DFT results

| crystal | symmetry | case | experiment | theory | remark | result |
|---|---|---|---|---|---|---|
| orthorhombic Ge2 Li1 N3 | Cmc2₁ | - | - | derived from HSE06+D3, and from the study of doping limits (r2SCAN, against HSE06's band edges) | - | span between the two doping limits 2.56 eV |
| ErAsTe | Pnma | (210) surface | - | r2SCAN+rVV10 | - | surface energy 0.96 J/m² |
| CsCl-type magnesium oxide | - | - | MgO (Fm-3m): band gap = 8.0 eV (probably optical gap) | HSE06 | - | theoretical least direct gap 5.37 eV |
| orthorhombic Bi2 In1 Nb1 O7 | Imma | - | Bi2 In1 Nb1 O7 (Fd-3m): band gap = 2.7 eV | HSE06 | - | theoretical least direct gap 3.12 eV; theoretical band gap with spin-orbit coupling 2.73 eV; density 8.16 g/cm³; energy above competing phases 66 meV/atom |
| tetragonal Fe1 Se5 Sm2 Sr1 (112) surface | I4/mcm | - | - | r2SCAN | 4f levels left out | ionization energy 4.97 eV |
| 1T-titanium ditelluride | P3̄m1 | - | - | vdW-DF-cx | - | magnetic moment 0.00 μB per atom |
| triclinic O10 Sn1 Ti4 | P1̄ | neutral vacant oxygen site (VO), O-rich growth conditions | - | r2SCAN | - | formation energy 4.10 eV |
| cubic Re1 Ta2 W1 | Fm3̄m | - | - | r2SCAN | - | shear modulus 126 GPa; Young's modulus 328 GPa |